Task: estimate the r2SCAN, calibrated result for Ca₂FePdO₆ (No. 14) (element: Fe).
Answer: ⁵⁷Fe isomer shift 0.11 mm/s